DFT results

According to HSE06-D3(BJ)//r²SCAN+rVV10, tricarbonyl(trimethylenemethane)ruthenium adsorbed on α-cristobalite SiO2(101) with 4.9 Si-H per nm² (1.63 nm² cell) (remark: not checked against measurements) has a molecular adsorption energy (negative if bound) of -0.50 eV.